CsKIn2Sb8 (Pmn2_1, #31), (110) surface plane by r2SCAN+rVV10 => surface energy 0.5 J/m²
Mn4FeGe3 (P-31m), (0001) surface by r2SCAN => surface energy 1.3 J/m²
BaPb3Dy2Ta2O12 (P21), temperature: 300 by r2SCAN => lattice thermal conductivity in its best direction at 300 K by the Boltzmann equation in r2SCAN 1.19 W/(m K), mean lattice thermal conductivity with one isotope of each element at 300 K by the Boltzmann equation in r2SCAN 1.08 W/(m K), share of the heat-carrying phonons' scattering that is by four-phonon collisions at 300 K by the Boltzmann equation in r2SCAN 16.2 %, free path beyond which half of the heat is carried at 300 K by the Boltzmann equation in r2SCAN 13.9 nm, lattice thermal conductivity along a at 300 K by the Boltzmann equation in r2SCAN 1.12 W/(m K), lattice thermal conductivity along b at 300 K by the Boltzmann equation in r2SCAN 0.98 W/(m K)
Cr3Ga (Fm-3m), (331) surface by r2SCAN => work function 4.3 eV
Zr4Mo4Ge3C5 (P-3m1) by linear response in r2SCAN => electron-phonon coupling λ in r2SCAN 0.86
LiAl7 (P4/mmm, #123) by r2SCAN => volume 16 Å³ per atom
CsAlS2 (C2/c, #15) by r2SCAN => volume 28 Å³ per atom
Ta6Mo2FeBe3 (P-3m1, #164) by r2SCAN => density 12.51 g/cm³, energy above competing phases 239 meV/atom, cohesive energy 6.22 eV/atom, states at Fermi level 0.17 per eV per atom
NaLuFeH6 (F-43m, #216), temperature: 300, mass of: Na, mass: 6.9 by Boltzmann equation in PET-MAD, on a structure that the potential relaxed and DFT didn't, with Na's mass set to 6.9 => mean lattice thermal conductivity at 300 K by the Boltzmann equation in a learned potential, with one element's mass changed 14.16 W/(m K), lattice thermal conductivity in its best direction at 300 K by the Boltzmann equation in a learned potential, with one element's mass changed 14.16 W/(m K), lattice thermal conductivity in its worst direction at 300 K by the Boltzmann equation in a learned potential, with one element's mass changed 14.16 W/(m K), ratio of the best direction's lattice thermal conductivity to the worst's at 300 K by the Boltzmann equation in a learned potential, with one element's mass changed 1.00, mean lattice thermal conductivity with one isotope of each element at 300 K by the Boltzmann equation in a learned potential, with one element's mass changed 14.22 W/(m K), mean width of the phonons, as a share of their frequency, at 300 K by the Boltzmann equation in a learned potential, with one element's mass changed 1.90 %
BaCeAsP (F-43m, #216) by r2SCAN+rVV10 => volume 30 Å³ per atom
Ba2PbSbO6 (R-3) by r2SCAN => energy of formation -2.2 eV per atom
NaSnF3 (Pnma) by r2SCAN => shear modulus 11 GPa, Young's modulus 30 GPa
HgSnF6 (P-1) by r2SCAN => electronic permittivity by r2SCAN 2.73
Sc2SiI2 (R-3m, #166) by HSE06+D3 (remark: without spin-orbit coupling) => calculated band gap 0.1 eV
2H-copper scandium oxide by r2SCAN => mean linear thermal expansion at 300 K in the full quasi-harmonic approximation by r2SCAN 3.9 10⁻⁶/K, share of the positive part of the expansion at 300 K that modes with a negative Grüneisen parameter cancel, by r2SCAN 32 %, ratio of the lattice thermal conductivity to the linear expansion at 300 K in r2SCAN 6.07 MW/m
MgAl2SiP4 (I-4, #82) by r2SCAN => density 2.32 g/cm³, energy above competing phases 37 meV/atom, cohesive energy 4.00 eV/atom
CrSnRuO6 (P4_2nm, #102) by r2SCAN+U => largest atomic moment 2.32 μB, magnetisation 0.00 T, lead of parallel spins over the best other order -118 meV per magnetic atom
Mn5Sn7 (I4mm, #107) by r2SCAN (remark: the magnetic order is undecided) => net moment 0.9 μB per atom
Sr3Cu2O6 (Cmmm, #65) by r2SCAN => calculated Kane energy of the transition across the least direct gap 0.00 eV
K2Pd2Ge (Immm, #71) by r2SCAN => density 4.83 g/cm³, energy above competing phases 81 meV/atom, cohesive energy 2.99 eV/atom, states at Fermi level 0.41 per eV per atom
La4SbO4Cl (Cmmm, #65), gap: HSE06, wavelength: 193, period: 100, width: 30, height: 150 by r2SCAN with the gap of HSE06, with independent particles => film's refractive index n at 193 nm 2.47, film's extinction coefficient k at 193 nm 1.31
Ge3P5 (C2/m, #12) by HSE06 => calculated band gap 1.5 eV
BeZnGe2As4 (I-42m, #121) by r2SCAN => net moment 0.0 μB per atom
PdCuGe (P-62m), (0001) surface by r2SCAN => surface energy 1.0 J/m²